Computed values

Calculations on HgEuCl4 (space group I4_1/a) with PBE+U yield a formation enthalpy of -1.93 eV per atom.
Calculations on ScTaMo2 (space group P2/m) with PBEsol (remark: doubtful: it includes the strain energy of another functional's geometry) yield a formation enthalpy of 0.11 eV per atom.
Calculations on HfZrMg4O8 (space group C2/m) with PBEsol yield a formation enthalpy of -3.09 eV per atom.
Calculations on AlGa2ScO6 (space group R3) with r2SCAN (remark: doubtful: it includes the strain energy of another functional's geometry) yield a formation enthalpy of -2.82 eV per atom.
With optB88-vdW, we obtain for Pd2GeSi (space group Pmma) a formation enthalpy of -0.30 eV per atom.
With r2SCAN, we obtain for Ga4Cr (space group C2/m) (remark: doubtful: it includes the strain energy of another functional's geometry) a formation enthalpy of 0.06 eV per atom.
Calculations on PbGeSi14 (space group P-42m) with r2SCAN yield a formation enthalpy of 0.10 eV per atom.
With MACE-MPA-0 (machine-learned potential), we obtain for MgAu2PbSn2 (space group R3m) a formation enthalpy of -0.26 eV per atom.
Calculations on mackinawite (FeS) (space group P4/nmm) with rVV10 yield a formation enthalpy of -0.56 eV per atom. Experiment gives FeS (pyrrhotite) a formation enthalpy of -23.9 kcal/mol, or -0.518 eV/atom (298 K, iron-rich).
Calculations on MgOsYLa (space group F-43m) with PBEsol yield a formation enthalpy of -0.01 eV per atom.
Calculations on Ge2SSe (space group Pmn21) with LDA (remark: doubtful: it includes the strain energy of another functional's geometry) yield a formation enthalpy of -0.28 eV per atom.
Calculations on cubic lead hafnate (space group Pm-3m) with r2SCAN (remark: doubtful: it includes the strain energy of another functional's geometry) yield a formation enthalpy of -2.71 eV per atom.
With PET-MAD-S 1.6 (machine-learned potential), we obtain for CuLiCl2 (space group P4/mmm) a formation enthalpy of -1.25 eV per atom.
Calculations on Al5AuS8 (space group F-43m) with PBE+D4 yield a formation enthalpy of -1.05 eV per atom.
With rSCAN, we obtain for HgSe2 (space group Pa-3) (remark: doubtful: it includes the strain energy of another functional's geometry) a formation enthalpy of -0.09 eV per atom.
Calculations on CrY2B6C4 (space group Pbam) with PBE yield a formation enthalpy of -0.01 eV per atom.
With PBE+U, we obtain for VCrMn2O6 (space group P2_1/m) a formation enthalpy of -2.19 eV per atom.
Calculations on Ge2Al2S5 (space group P-3m1) with r2SCAN (remark: doubtful: it includes the strain energy of another functional's geometry) yield a formation enthalpy of -0.68 eV per atom.
Calculations on Sn4CdMgO6 (space group P3m1) with PBEsol yield a formation enthalpy of -1.22 eV per atom.
With PBE, we obtain for nickel disilicide (NiSi2) (space group Fm-3m) a formation enthalpy of -0.35 eV per atom. Experimentally, it has a formation enthalpy of -87.7 kJ/mol.
Calculations on NaCs5Se3 (space group P-62m) with r2SCAN (remark: doubtful: it includes the strain energy of another functional's geometry) yield a formation enthalpy of -1.15 eV per atom.
With PBEsol, we obtain for YScN2 (space group P4/mmm) a formation enthalpy of -1.90 eV per atom.
With PBEsol, we obtain for IrRuSi4 (space group R-3m) a formation enthalpy of -0.44 eV per atom.
Calculations on Fe3LaBa2O7 (space group Fmmm) with PBE+U yield a formation enthalpy of -2.50 eV per atom.
Calculations on TiHfGe2 (space group Amm2) with LDA yield a formation enthalpy of -0.54 eV per atom.
Calculations on cesium lead iodide dibromide (CsPbIBr2) (space group P4/mmm) with r2SCAN+D3(BJ) (remark: doubtful: it includes the strain energy of another functional's geometry) yield a formation enthalpy of -1.56 eV per atom.
With PBE, we obtain for tungsten disilicide (WSi2) (space group Fm-3m) a formation enthalpy of 0.52 eV per atom. Experiment gives WSi2 (I4/mmm) a formation enthalpy of -91.8 kJ/mol.
Calculations on YNi4Al (space group P-6m2) with SevenNet-0 (machine-learned potential) yield a formation enthalpy of -0.48 eV per atom.
Calculations on Ga2CS (space group R3m) with MACE-MPA-0 (machine-learned potential) yield a formation enthalpy of -0.01 eV per atom.
Calculations on Al3GaAs4 (space group Amm2) with PBEsol yield a formation enthalpy of -0.40 eV per atom.
Calculations on Sn2GePb (space group P3m1) with PET-OMAD-S (machine-learned potential) yield a formation enthalpy of 0.14 eV per atom.
With PBE, we obtain for ZrNbC2 (space group R-3m) a formation enthalpy of -0.80 eV per atom.